Computed values

Q: What does HSE06 on r²SCAN+rVV10 cells give for a-Ga₂O₃ (remark: a learned potential made the glass)?
A: The calculated band gap measured between the tail-state edges is 3.78 eV.